First-principles data

PBEsol at r2SCAN's lattice run on zinc-blende GaAs [F-43m], B on Ga's site next to interstitial H, charge +1, Cs symmetry (remark: the structure may be metastable in r2SCAN) finished: bond length H-As (at the defect, 64-site cell, one k-point) = 1.562 Å, mean distance from B to 4 As neighbours (for the defect's B, 64-site cell, one k-point) = 2.149 Å